{"formula": "zirconium titanium chromium carbide ZrTiCrC", "sg": "P-6m2", "xc": "PBEsol", "net magnetic moment [μB per atom]": 0.55}